PBEsol predicts that AgAuSb$_4$ (No. 10) (remark: without LO-TO splitting) has a highest optical phonon frequency at Γ of 135 cm^-1.
r2SCAN gives ordered In$_{0.2}$Ga$_{0.8}$As (No. 160) (remark: without LO-TO splitting) a highest optical phonon frequency at Γ of 275 cm^-1.